When Rb3Pm2HoSe6 (#12) is calculated with r2SCAN+rVV10 (remark: 4f levels left out), the energy above hull is 2 meV/atom and the density is 5.28 g/cm³.